Simulation summary

| Formula | Space group | System | Functional | Work function [eV] |
|---|---|---|---|---|
| ordered W0.5Mo0.5Si2 | Cmmm, orthorhombic | (100) surface, 6.8 Å slab | PBEsol | 4.3 |